HSE06+D3(BJ) run on In4TeSe2S (Pm, monoclinic) (remark: doubtful: it includes the strain energy of another functional's geometry) finished: energy of mixing ΔE_mix (reference states: In4Se3S and In4Te3S, both in space group Pm) = 9.627 meV per atom